## CaRhIn4 (Pmma), (101) surface, ending in half a plane of In over Ca
r2SCAN meta-GGA results
surface energy: 0.9 J/m²

## YNi2Si (Pnma), (100)-oriented surface, Y-terminated, with Si beneath
r2SCAN meta-GGA results
surface energy: 1.8 J/m²

## Pd5InP (P4/mmm), (100)-oriented surface, terminated by half a plane of Pd2In, with Pd3P beneath
r2SCAN meta-GGA results
surface energy: 1.5 J/m²

## MnPd2 (Pnma), (001)-oriented surface, Pd-terminated, with Mn beneath
r2SCAN meta-GGA results
surface energy: 1.8 J/m²

## Ag2TeO4 (C2/c), (001)-oriented surface, terminated by half a plane of Ag, with O beneath
r2SCAN meta-GGA results
surface energy: 0.6 J/m²

## U2N2Se (P-3m1), (10-10) surface, ending in half a plane of Se over UN
r2SCAN meta-GGA results
surface energy: 1.3 J/m²

## Pt2Si (I4/mmm), (101) surface, ending in Pt over Si
r2SCAN meta-GGA results
surface energy: 1.4 J/m²

## Mo3P (I-42m), (100) surface, ending in Mo over P (out of Mo2P), 2 Mo (out of Mo2P) and 2 Mo
r2SCAN meta-GGA results
surface energy: 2.5 J/m²

## Nb2V3Cr (R-3m), (01-12) surface, ending in half a plane of V over Nb
r2SCAN meta-GGA results
surface energy: 3.1 J/m²

## Sr4Te3Se (P2/c), (010) surface, ending in Sr2Te2 over Sr2TeSe
r2SCAN+rVV10 results
surface energy: 0.8 J/m²

## Y5Al4 (C2/m), (001)-oriented surface, terminated by half a plane of Y, with Al beneath
r2SCAN meta-GGA results
surface energy: 1.2 J/m²

## Lu2Si2O7 (P21/c), (011)-oriented surface, O-terminated, with Lu, O and O beneath
r2SCAN meta-GGA results
surface energy: 1.4 J/m²